Calculated properties

first intermediate in the aqueous cleavage of the Si-O bond of SiF3-OSiF3 (a cluster model of SiO2) by water, 3 further explicit waters, in pure water, associative path; at this point: adduct
functional: ωB97M-V/SMD//B3LYP-D4
Si-O Wiberg bond order (bond to the leaving group): 0.62
intrinsic atomic orbital charge on the central Si: 2.05 e
intrinsic atomic orbital charge on the leaving O: -1.02 e

amorphous InGaZnO4 quenched at 270 K/ps, Ga atom (bonded to 4 O; 3.04 Å from the defect) at interstitial H (charge -1; as H on metal; nearest metals Zn at 1.7 Å, In at 1.9 Å, Zn at 2.6 Å, Ga at 2.8 Å and Ga at 3.0 Å)
functional: r²SCAN
remark: not checked against measurements; a learned potential made the glass; usually not the lowest form at this charge; without the cell's charged background, about 0.2 eV higher per unit of positive charge; with the core hole its sign may differ
initial-state Ga 1s binding-energy shift (relative to its element's mean in the defect-free film): 0.00 eV
initial-state Ga 1s binding-energy shift (relative to the same atom without the defect): -0.09 eV

reactant complex of the gas-phase oxygen transfer Ru(chd)(CO)2 + N2O → RuO(chd)(CO)2 + N2, singlet; chd: 1,3-cyclohexadiene
functional: PBE0-D3(BJ)//ωB97X-D3(BJ)
remark: not checked against measurements
enthalpy at 298 K relative to the separated reactants: -57.6 kJ/mol

ditantalum nitride (Ta2N) (P-31m, No. 162), copper incorporated on the nitrogen sublattice (Cu_N), lowest-energy inequivalent site, rich limits bounded by the elemental phases or spontaneous vacancy formation, competing compounds not considered
functional: r²SCAN
remark: not checked against measurements
solution energy (Ta-rich, Cu from bulk Cu): 3.23 eV
solution energy (N-rich, Cu from bulk Cu): 6.32 eV

initially bare amorphous HfO2, after adsorbing 15.1 HCl per nm², 1.20 nm² cell
functional: r2SCAN+rVV10
remark: a rebuilt layer, which a real surface needn't reach; from a provisional projection; one patch of a glass that a learned potential made
mean Cl-Hf ICOHP (added Cl bonded to 1 Hf): -4.93 eV
mean Cl-Hf bond order ICOBI (added Cl bonded to 1 Hf): 0.83

ruthenium (Ru) (P6_3/mmc, No. 194), beryllium at a substitutional site (Be_Ru)
functional: r²SCAN
relaxation volume (216-site supercell): -3.0 Å³
distance from the defect atom to the nearest Ru atom: 2.63 Å
Bader charge of the Be defect atom: 1.40 e

amorphous In-Ga-Zn-O (In:Ga:Zn = 1:1:4), O atom (bonded to 1 In, 1 Ga and 2 Zn; 3.11 Å from the defect) at an O vacancy holding one H (charge -1; as H on metal; the missing O was bonded to 1 In, 1 Ga and 1 Zn; nearest metals Ga at 2.0 Å, In at 2.1 Å, Zn at 2.4 Å, In at 3.2 Å and Zn at 3.5 Å)
functional: HSE06 on r2SCAN geometries
remark: such values missed their lab check; a learned potential made the glass; it may ionize in a larger cell; metals trap two of the electrons, and in HSE06 such forms are almost never as stable as charge +1
quadrupole coupling C_Q of ¹⁷O: 4.83 MHz

bilayer of a-ZrO2 on top of a-SiO2, mean line of the regular O atoms inside the amorphous SiO2 in a stack
functional: HSE06 ΔSCF
remark: one small model of the interface; includes this model's interface dipole
core-level O 1s binding energy (from the valence band maximum of amorphous ZrO2, calibrated to one measured line): 529.24 eV

Si2(ads) → 2 Si(ads) on mixed-terminated (Al/Sc) Al3Sc(111)
functional: harmonic transition-state theory on r2SCAN+rVV10//rev-vdW-DF2
remark: the same calculation in rev-vdW-DF2 missed its lab check on barriers; the saddle has no imaginary mode on a rigid slab; the barrier may be too low, as DFT didn't follow the whole path
log10 of the forward rate constant in s⁻¹ (200 °C): 12.9
log10 of the forward rate constant in s⁻¹ (300 °C): 12.9
log10 of the forward rate constant in s⁻¹ (400 °C): 12.9
log10 of the backward rate constant in s⁻¹ (300 °C, per site at unit coverages): 4.2

two-layer HfS2 in antiparallel alignment with one layer translated half the way from AbC AcB to AbC BaC stacking, +2% in-plane biaxial strain, sites labeled bottom to top, uppercase for anions and lowercase for cations
functional: optB86b-vdW
remark: not checked against measurements; sensitive to the choice of valence shells
energy relative to AbC AcB stacking: 12.30 meV per unit cell
interlayer spacing between the facing atomic planes: 3.117 Å

one Cu atom on free-standing monolayer 1H-MoSe2 with two Se vacancies, one in each face and as close as they can be, where it lands
functional: r2SCAN+rVV10
Bader charge of Cu: 0.09 e
Hirshfeld moment of Cu: 0.05 μB
net spin moment: 1 μB
shortest Cu-Mo distance: 2.58 Å

a shorted capacitor of tetragonal (P4mm) KNbO3 (001) between Rh-ended RhAl(001) electrodes, 17 cation planes thick, ending in KO, CsCl-type RhAl strained to fit the film, abrupt single-domain model
functional: RPBE on r2SCAN+rVV10 geometries
remark: not checked against measurements; the electrode is strained by up to 5.6%; carriers spilled into the film in r2SCAN+rVV10, so barriers and fields reflect a pinned band edge, not the interface
out-of-plane electric field in the film (negative if it opposes the polarization): -2.6 MV/cm